compound  space group  case  functional  remark  surface energy [J/m2]
W7Ni8Pd9  Pmmm  (001) surface, no spin  r2SCAN meta-GGA  -  1.95
Ta₂Zr₂C₃ (001)  C2/m, no. 12  -  r2SCAN meta-GGA  -  2.46
Be₂TeSe (010)  Pca2₁, no. 29  -  r2SCAN+rVV10  -  0.59
CaH₃IO₆ (112̄0)  R3, no. 146  -  r2SCAN+rVV10  may be polar  0.80
InPb₅Cs₆Br₁₈ (111̄)  P1̄, no. 2  -  r2SCAN+rVV10  -  0.23
NdAlO3  R-3c  (10-14) surface  r2SCAN meta-GGA  -  1.56
GaZnCo (001)  P4/nmm, no. 129  -  r2SCAN meta-GGA  -  0.81
Al₂Ga₃Sc (101̄0)  P3̄m1, no. 164  -  r2SCAN meta-GGA  -  0.99
CrLiSiO₄ (120)  Pnma, no. 62  -  r2SCAN meta-GGA  -  1.45
AlPtY (112)  Pnma, no. 62  -  r2SCAN meta-GGA  -  1.47
Ca₆N₂Te₃ (101̄1)  R3̄c, no. 167  -  r2SCAN+rVV10  may be polar  0.96
Zr₄C₃As (0001)  P6₃/mmc, no. 194  -  r2SCAN meta-GGA  -  1.91
SnCu₂Ca (111)  Fm3̄m, no. 225  -  r2SCAN meta-GGA  -  0.74
copper vanadium telluride (Cu₃VTe₄)  P4̄2m, no. 111  (001) slab  r2SCAN+rVV10  -  0.19
Ni3IrGe4  Pm  (001) surface, no spin  r2SCAN+rVV10  -  1.92
Al₃Ni₂Si (001)  I4/mmm, no. 139  non-spin-polarized  r2SCAN meta-GGA  -  0.69
GaHg₄Cu₃ (103)  P4/mmm, no. 123  -  r2SCAN meta-GGA  perhaps lowered by a distortion  0.42
palladium diarsenide (PdAs₂)  Pa3̄, no. 205  (210) slab  r2SCAN meta-GGA  -  1.10
Cs₂SbOF₅ (110)  Cm, no. 8  -  r2SCAN+rVV10  -  0.30
N₃H₁₂NaSn₄F₁₂ (110)  P1, no. 1  -  r2SCAN meta-GGA  -  0.19
Sn₈TlLi₆Br₂₄ (011)  P1̄, no. 2  -  r2SCAN meta-GGA  perhaps lowered by a distortion  0.13
TcAg₁₂As₃Se₁₆ (101̄)  Cm, no. 8  -  r2SCAN+rVV10  perhaps lowered by a distortion  0.36
Th₅InTe₄ (115)  P2/m, no. 10  -  r2SCAN+rVV10  -  1.07
Pt₁₂Th (112)  I4/mmm, no. 139  -  r2SCAN meta-GGA  -  1.55
AlGaN₂ (110)  Pna2₁, no. 33  -  r2SCAN meta-GGA  -  2.17
CuPt₅ (001)  I4/mmm, no. 139  -  r2SCAN meta-GGA  -  1.98
Tl₄Au₂Ca₅ (320)  Pbam, no. 55  -  r2SCAN meta-GGA  -  0.79
AlLaI₆ (11̄0)  P1̄, no. 2  -  r2SCAN meta-GGA  -  0.07
CoZrSi (202̄1)  P6̄2m, no. 189  non-spin-polarized  DFT (PBEsol)  -  2.28
SnMnCa₂O₆ (112̄)  P2₁/c, no. 14  -  r2SCAN+U  -  1.40
AlCuSi₂P₄ (100)  I4̄, no. 82  -  r2SCAN+rVV10  -  1.47
TcTi₁₅Pb₈O₃₉N (010)  Cm, no. 8  -  r2SCAN meta-GGA  perhaps lowered by a distortion  1.23